| formula | symmetry | case | functional | remark | substitution energy [eV] |
|---|---|---|---|---|---|
| ZrSnS3Se | #156 | bismuth on the tin site (Bi_Sn), 1 in 4 | LDA | doubtful: it includes the strain energy of another functional's geometry | 1.26 |
| GaN | Cmc21 | Mg substituting for Ga, under -1.2% of biaxial strain in the (11-20) plane, 1 in 16 | PBEsol | - | 1.23 |